First-principles data

Task: estimate the PBE0-D3(BJ)//ωB97X-D3(BJ) result for the gas-phase dissociative ionization e⁻ + GaMe(CF3) → Ga(CF3) + CH3⁺ + 2 e⁻ (remark: not checked against measurements).
Answer: 0 K thermochemical threshold energy 11.36 eV

Q: What does ωB97M-V//ωB97X-D3(BJ) give for the gas-phase ion-pair formation e⁻ + InMe2(OiPr) → InMe(OiPr)⁺ + CH3⁻ + e⁻ (remark: not checked against measurements)?
A: The 0 K thermochemical threshold energy is 8.97 eV.

Q: What does ωB97M-V//ωB97X-D3(BJ) give for e + RuCl₂(CO)₂ → CO + RuCl₂(CO)+ + 2e (dissociative ionization, gas phase) (remark: not checked against measurements; a ground state's spin is unsure)?
A: The 0 K thermochemical threshold energy is 10.67 eV.

Q: What does ωB97M-V//ωB97X-D3(BJ) give for the gas-phase dissociative ionization e⁻ + EtCOMe → CH3CHC(O)CH3 + H⁺ + 2 e⁻ (parent molecule: 2-butanone)?
A: The 0 K thermochemical threshold energy is 17.27 eV.

Q: What does ωB97M-V//ωB97X-D3(BJ) give for the gas-phase dissociative ionization e⁻ + AlCl2(OEt) → AlCl(OEt)⁺ + Cl + 2 e⁻ (remark: not checked against measurements)?
A: The 0 K thermochemical threshold energy is 12.18 eV.

Q: What does CCSD(T)//ωB97X-D3(BJ) give for the gas-phase dissociative ionization e⁻ + Hf(OMe)2 → Hf(OMe)⁺ + OCH3 + 2 e⁻ (remark: not checked against measurements; spin-contaminated)?
A: The 0 K thermochemical threshold energy is 11.41 eV.

Q: What does r2SCAN-D4//ωB97X-D3(BJ) give for the Si(SiH<sub>3</sub>) + F⁺ + 2e⁻ channel in the electron ionization of gas-phase Si(SiH<sub>3</sub>)F (remark: not checked against measurements)?
A: The 0 K thermochemical threshold energy is 23.39 eV.

Task: estimate the r2SCAN-D4//ωB97X-D3(BJ) result for ion-pair production in the gas phase (e + Ta(O)H<sub>2</sub> → Ta(O)H⁺ + H⁻ + e) (remark: not checked against measurements; a ground state's spin is unsure).
Answer: 0 K thermochemical threshold energy 10.38 eV

Task: estimate the ωB97M-V//ωB97X-D3(BJ) result for the electron-induced cleavage of a free Co(CO)<sub>2</sub>(NO)(OH<sub>2</sub>) molecule into neutral Co(CO)<sub>2</sub>(NO), the H<sub>2</sub>O⁺ fragment ion and 2 outgoing electrons (remark: not checked against measurements; spin-contaminated).
Answer: 0 K thermochemical threshold energy 13.01 eV

Task: estimate the r2SCAN-D4//ωB97X-D3(BJ) result for the gas-phase dissociative ionization e⁻ + SiF3(OH) → SiF2(OH)⁺ + F + 2 e⁻ (remark: not checked against measurements).
Answer: 0 K thermochemical threshold energy 15.21 eV

Task: estimate the PBE0-D3(BJ)//ωB97X-D3(BJ) result for the gas-phase dissociative electron attachment e⁻ + ZnEt(NHtBu) → Zn(NHtBu)⁻ + C2H5 (remark: not checked against measurements).
Answer: 0 K thermochemical threshold energy 1.65 eV

Task: estimate the ωB97M-V//ωB97X-D3(BJ) result for the gas-phase dissociative electron attachment e⁻ + GaH3(PMe3) → GaH3⁻ + PMe3 (remark: not checked against measurements).
Answer: 0 K thermochemical threshold energy 0.71 eV